Simulation summary

Task: estimate the DFT (PBEsol) result for Cr3Ge2V3 [#155].
Answer: elastic tensor component C33 389.4 GPa, elastic tensor component C44 140.7 GPa, VRH Poisson's ratio 0.258, polycrystalline longitudinal elastic wave velocity v_l 7.245 km/s, transverse elastic wave velocity in the polycrystal 4.136 km/s and elastic Debye temperature θ_D 594.1 K

Q: What does DFT (r2SCAN) give for the Ag3Cu(11-20) surface [#166] (5.6 Å thick)?
A: The γ_surf is 1.13 J/m2.

Task: estimate the DFT (r2SCAN) result for a neutral scandium-on-antimony antisite in C2SbSc3 [#194] (calculated in a cell of 36 atoms).
Answer: mean outward NN displacement Δr around the defect 0.035 Å and maximum atomic displacement in the host lattice 0.074 Å

Q: What does hybrid DFT (HSE06) give for the Cu2O3(0 1 0) surface [#43] (11.9 Å thick)?
A: The average nearest-neighbor distance is 1.781 Å, the slab thickness between the outermost nuclei is 10.55 Å and the min. internuclear distance is 1.740 Å.

Q: What does rVV10 give for an atomically thin sheet of MoS2Te2W [#10] (N = 2 layers)?
A: The cleavage energy is 0.46 J/m2.

Q: What does TM give for a neutral iridium vacancy defect (site 2 of 2) in Ir3Pt [#139] (32-atom supercell, Pt-rich conditions)?
A: The formation energy E_f is 1.70 eV.

Task: estimate the HSE06+D3(BJ) result for Au2BrI [#101].
Answer: computed direct gap E_g,dir 2.484 eV and hole effective mass m_h* harmonically averaged over directions 0.555 m₀

Task: estimate the DFT (r2SCAN) result for a neutral copper vacancy defect in CuIr2La2 [#12] (calculated in a cell of 30 atoms).
Answer: density of states within about 0.4 eV of the Fermi energy 0.572 states/eV per atom

Q: What does r2SCAN+rVV10 give for AlCoTi [#194] (remark: doubtful: the average over energy may be far from the value at the Fermi level itself, and can even change the other way)?
A: The density of states within about 0.4 eV of the Fermi energy is 0.325 states/eV per atom.

Q: What does r2SCAN+D4 give for gallium incorporated on the aluminum sublattice (next to 3 P and 1 Si) in AlPSi [#156] (on 1 of 18 sublattice sites)?
A: The energy of substitution is 0.27 eV.

Q: What does DFT (r2SCAN) give for CaSiZn [#194]?
A: The unit-cell parameter a is 4.195 Å and the lattice constant c is 8.284 Å.

Task: estimate the rVV10 result for a neutral S vacancy (site 1 of 4) in TiPtS4 [P-3m1] (36-atom cell).
Answer: density of states within about 0.4 eV of the Fermi energy 0.347 states/eV per atom